formula & symmetry & theory & result \\
\hline
CsRhMo$_{2}$O$_{8}$ & #12 & DFT (r2SCAN) & m*$_{h}$,b 1.0 m₀; m* of holes at 3° from the a-axis 30 m₀ \\
NaHgCrCl$_{6}$ & #163 & r2SCAN+U+rVV10 & hole effective mass in the ab plane 15 m₀; hole effective mass along [001] 18 m₀ \\
LiCr$_{5}$Se$_{8}$ & #8 & DFT (r2SCAN) & m*$_{h}$,b 1.8 m₀; effective mass of holes at an angle of 11° to [10−1] 2.7 m₀; effective mass of holes at an angle of 28° to [101] 8.3 m₀ \\
RbGa3 & I-4m2 & DFT (r2SCAN) & hole effective mass in the ab plane 0.17 m₀; hole effective mass along [001] 1.2 m₀ \\
SrPaO$_{2}$N & #140 & DFT (r2SCAN) & hole effective mass in the ab plane 4.0 m₀; hole effective mass along [001] 0.38 m₀ \\
Ba$_{2}$MgAl$_{2}$As$_{4}$ & #12 & r2SCAN+rVV10 & effective hole mass along a direction tilted 3° from the c axis 0.22 m₀; hole effective mass at 3° from the a* axis 3.5 m₀; m*$_{h}$,b 4.7 m₀ \\
Li$_{3}$Ni$_{2}$RuO$_{6}$ & #12 & r2SCAN+U & m*$_{h}$,b 1.4 m₀; hole effective mass along a 1.5 m₀ \\
BaCe2CuSe5 & I4/mcm & r2SCAN+rVV10 & hole effective mass in the ab plane 3.3 m₀; hole effective mass along [001] 2.6 m₀ \\
Sr$_{2}$YCu$_{2}$MnO$_{7}$ & #46 & r2SCAN+U & m*$_{h}$,b 0.43 m₀; hole effective mass along [001] 0.44 m₀; hole effective mass along a 47 m₀ \\
weberite (Na$_{2}$MgAlF$_{7}$) & - & DFT (r2SCAN) & m*$_{h}$,b 5.5 m₀; hole effective mass along a 7.2 m₀ \\
Bi2O3 & R-3c & DFT (r2SCAN) & hole effective mass in the ab plane 0.92 m₀; hole effective mass along [001] 4.1 m₀ \\
Rb$_{2}$GdTbS$_{4}$ & #164 & r2SCAN+rVV10 & hole effective mass in the ab plane 0.78 m₀; hole effective mass along [001] 40 m₀ \\
C$_{18}$H$_{20}$CuN$_{6}$O$_{8}$ & #2 & r2SCAN+rVV10 & m* of holes at 2° from the a-axis 11 m₀ \\
LiCrSnS$_{4}$ & #74 & DFT (r2SCAN) & hole effective mass along a 1.1 m₀; hole effective mass along [001] 7.6 m₀; m*$_{h}$,b 19 m₀ \\
Cs$_{2}$CaCe$_{2}$Se$_{6}$ & #12 & r2SCAN+rVV10 & m*$_{h}$,b 1.6 m₀; hole effective mass at 3° from the a* axis 2.4 m₀; effective hole mass along a direction tilted 3° from the c axis 5.4 m₀ \\
Ti2(SO4)3 & P-1 & r2SCAN+U & effective mass of holes at an angle of 10° to [1−11] 7.3 m₀; effective mass of holes at an angle of 15° to [10−1] 9.4 m₀; hole effective mass m$_{h}$* at 2° from [010] 32 m₀ \\
BaAgF$_{5}$ & #15 & DFT (r2SCAN) & hole effective mass along [001] 0.58 m₀ \\
ordered Mg$_{0.5}$Cd$_{0.5}$S & #12 & DFT (r2SCAN) & m*$_{h}$,b 0.27 m₀; m* of holes at 11° from the a-axis 0.83 m₀; valence-band hole effective mass at an angle of 11° to the reciprocal axis c* 2.7 m₀ \\
Tl$_{2}$Ca$_{3}$Cl$_{8}$ & #12 & r2SCAN+rVV10 & m* of holes at 11° from the a-axis 1.6 m₀; valence-band hole effective mass at an angle of 11° to the reciprocal axis c* 2.5 m₀; m*$_{h}$,b 6.6 m₀ \\
Rb3CrV2O8 & P-3m1 & r2SCAN+U & hole effective mass in the ab plane 2.7 m₀ \\
C$_{15}$H$_{11}$F$_{2}$NO & #2 & r2SCAN+rVV10 & hole effective mass m$_{h}$* at 13° from [010] 6.6 m₀; effective hole mass along a direction tilted 13° from the c axis 18 m₀; hole effective mass at 4° from the a* axis 34 m₀ \\
SrCu$_{2}$GeS$_{4}$ & #31 & DFT (r2SCAN) & m*$_{h}$,b 0.69 m₀; hole effective mass along [001] 1.8 m₀; hole effective mass along a 2.1 m₀ \\
KNa$_{2}$O(OH) & #107 & DFT (r2SCAN) & hole effective mass in the ab plane 3.1 m₀ \\
YWN$_{3}$ & #6 & DFT (r2SCAN) & m* of holes at 10° from the a-axis 0.42 m₀; m*$_{h}$,b 0.48 m₀; valence-band hole effective mass at an angle of 10° to the reciprocal axis c* 2.4 m₀ \\